{"formula": "hydroxylated α-phase Al2O3(0001) with 15.3 bridging OH per nm², after adsorbing 2.9 HF per nm²", "case": "1.37 nm^2 surface supercell", "xc": "HSE06//r²SCAN+rVV10", "remark": "a rebuilt layer, which a real surface needn't reach", "valence band maximum of the slab's upper half relative to vacuum [eV]": -7.35, "conduction band edge of the slab's upper half on the absolute (vacuum) scale [eV]": -0.88}
{"formula": "Br-exchanged Si(110):H (one H per top Si atom) with 9.6 H per nm² converted to Br", "case": "1.25 nm^2 surface supercell", "xc": "r²SCAN+rVV10", "remark": "a rebuilt layer, which a real surface needn't reach; this method missed its lab check on level shifts", "valence band maximum of the slab's upper half relative to vacuum [eV]": -5.79, "conduction band edge of the slab's upper half on the absolute (vacuum) scale [eV]": -4.67}
{"formula": "hydroxylated anatase TiO2 (001) (4.7 terminal OH nm⁻²) loaded with 6.2 HF nm⁻²", "case": "1.28 nm^2 surface supercell", "xc": "HSE06//r²SCAN+rVV10", "remark": "a rebuilt layer, which a real surface needn't reach", "valence band maximum of the slab's upper half relative to vacuum [eV]": -8.13, "conduction band edge of the slab's upper half on the absolute (vacuum) scale [eV]": -4.33}
{"formula": "a rearranged form of amorphous Si3N4 with NH2 and NH, after replacing 0.9 NH2 per nm² by F", "case": "1.16 nm² cell", "xc": "r²SCAN+rVV10", "remark": "one patch of a glass that a learned potential made", "valence band maximum of the slab's upper half relative to vacuum [eV]": -5.32, "conduction band edge of the slab's upper half on the absolute (vacuum) scale [eV]": -0.86}